First-principles data

Ba5Mg (space group P-62m) by PBEsol => density of states within about 0.2 eV of the Fermi energy 1.338 states/eV per atom, arithmetic mean of the Voigt and Reuss shear moduli 4.70 GPa, Young's modulus E in the Hill approximation 12.10 GPa, ΔE (vs. C2/m phase) 40.14 meV per atom, Poisson's ratio (Voigt–Reuss–Hill average) 0.286
BeSn2Te4Zn (space group C2/m), biaxial ε_∥ = -1%, (001) plane by MS0 => density of states within about 0.2 eV of the Fermi energy 0.285 states/eV per atom
ordered Sc2Si0.5Ge0.5Te (space group P2/m) by SCAN => density of states within about 0.2 eV of the Fermi energy 0.147 states/eV per atom
Ir7Pt (space group Fmm2), -1.5% uniaxial deformation along [001] by LDA => density of states within about 0.2 eV of the Fermi energy 1.241 states/eV per atom
Mo3Al4 (space group I4/mmm) by HSE06 => density of states within about 0.2 eV of the Fermi energy 0.414 states/eV per atom
In3Te4 (space group R-3m), +0.8% uniaxial deformation along [1-100] by HSE06+D3(BJ) => density of states within about 0.2 eV of the Fermi energy 0.185 states/eV per atom
As2Mg6Mn (space group P-62m), under uniaxial strain of +1.5% in the [0001] direction, other dimensions fixed by PBEsol+SOC => density of states within about 0.2 eV of the Fermi energy 0.618 states/eV per atom, highest spin moment of any atom 3.427 μB, largest magnitude of the atomic orbital moment μ_L 0.030 μB
monoclinic Pt3Si, biaxial ε_∥ = -3%, (100) plane by optB88-vdW => density of states within about 0.2 eV of the Fermi energy 0.300 states/eV per atom
Co4Ti5W (space group P4/mmm), at 5 GPa by r2SCAN-L => density of states within about 0.2 eV of the Fermi energy 1.018 states/eV per atom
Co2PtSi2Ti (space group P-4m2) by r2SCAN => density of states within about 0.2 eV of the Fermi energy 0.961 states/eV per atom
TaBAsO (space group P4/nmm), on the lattice of VBAsO by HSE06 => density of states within about 0.2 eV of the Fermi energy 0.414 states/eV per atom
Al2Au6Cu (space group C2/m), biaxial ε_∥ = +3.6%, (001) plane by HSE06 => density of states within about 0.2 eV of the Fermi energy 0.246 states/eV per atom
Hg4ZnSe5 (space group R-3m) by LDA => density of states within about 0.2 eV of the Fermi energy 0.422 states/eV per atom
Co2HfP2 (space group I4/mmm) by PBEsol+SOC => density of states within about 0.2 eV of the Fermi energy 0.493 states/eV per atom, highest spin moment of any atom 0.454 μB, largest magnitude of the atomic orbital moment μ_L 0.020 μB
Pb2HfNbSe6 (space group P4/mmm) by PBEsol => density of states within about 0.2 eV of the Fermi energy 0.488 states/eV per atom
Ni5Sn (space group Cmmm), +2% biaxial strain in the (001) plane by LDA => density of states within about 0.2 eV of the Fermi energy 1.500 states/eV per atom
AlPt7 (space group Fm-3m), at 2 GPa by MS0 (remark: doubtful) => density of states within about 0.2 eV of the Fermi energy 0.983 states/eV per atom
Ag4In3 (space group I4/mmm), at 20 GPa by SOGGA => density of states within about 0.2 eV of the Fermi energy 0.249 states/eV per atom
Nb3Te (space group Pm-3n) by AM05 => density of states within about 0.2 eV of the Fermi energy 0.519 states/eV per atom
2H-NbS2, initial structure trigonal prismatic 2H by HISS => density of states within about 0.2 eV of the Fermi energy 0.748 states/eV per atom
AuCo3Hf4 (space group Pm) by HISS (remark: doubtful: it relaxed to a cell whose proportions differ from the given one's by over 8%) => density of states within about 0.2 eV of the Fermi energy 0.489 states/eV per atom
Ag6Au2Mn (space group P-1), +1% uniaxial deformation along [100] by r2SCAN => density of states within about 0.2 eV of the Fermi energy 0.300 states/eV per atom, spin polarization ratio near the Fermi energy -13.57 %, highest spin moment of any atom 4.137 μB
NbRu5Al4 (space group P4/mmm) by LDA => density of states within about 0.2 eV of the Fermi energy 0.625 states/eV per atom
InPbPt (space group P4/nmm) by r2SCAN-L => density of states within about 0.2 eV of the Fermi energy 0.367 states/eV per atom
CCr2Ga MAX phase (space group P6_3/mmc), +2% uniaxial deformation along [0001] by LAK => density of states within about 0.2 eV of the Fermi energy 0.617 states/eV per atom
PdPt4 (space group C2/m), at 8 GPa by r2SCAN => density of states within about 0.2 eV of the Fermi energy 1.724 states/eV per atom
Ca2CuGe2 (space group C2/m), +1% uniaxial deformation along [100] by PBEsol => density of states within about 0.2 eV of the Fermi energy 0.320 states/eV per atom, energy relative to the unstrained structure 0.524 meV per atom, longitudinal stress in uniaxial tension (+) or compression (−) 0.944 GPa
Ru4SnZn3 (space group I4/mmm) by r2SCAN+rVV10 => density of states within about 0.2 eV of the Fermi energy 1.328 states/eV per atom
SiW (space group P2_13), +1.5% uniaxial deformation along [111] by TPSS => density of states within about 0.2 eV of the Fermi energy 0.586 states/eV per atom
Sc4Sb2PSe (space group P4/mmm) by PBEsol => density of states within about 0.2 eV of the Fermi energy 0.276 states/eV per atom
ZrRuAs (space group P31m), on the lattice of ZrRuP by PBEsol => density of states within about 0.2 eV of the Fermi energy 0.614 states/eV per atom
Ga2O2ScY5 (space group Amm2), +3% [010]/[100] shear strain by PBEsol => density of states within about 0.2 eV of the Fermi energy 0.724 states/eV per atom, energy relative to the unstrained structure 3.021 meV per atom, τ 1.629 GPa